DFT results

Formula, Symmetry, Functional, Remark, Result
LaTaO₂S₂, R3̄m, SevenNet-l3i5 (machine-learned potential), -, formation energy -1.86 eV atom⁻¹
rock-salt YP, -, PET-OMat-S (machine-learned potential), without LO-TO splitting, ω_max(Γ) 220 cm^-1